First-principles data

At the TASK level, hydrogen at an interstitial site near the junction of orthorhombic-phase HfO2(100) and amorphous SiO2 (1.8 Å from interface 1 in a-SiO2, bonded to 1 O for q = +1 and to 1 Si for q = -1) (remark: one site in one model; a metastable level in HSE06; the H stays a proton, with its electrons on the stack's own atoms; the same calculation in HSE06 missed its lab check) shows a (+1/0) charge transition level above the VBM of orthorhombic HfO2 of 4.73 eV and a (0/-1) charge transition level above the VBM of orthorhombic HfO2 of 1.21 eV.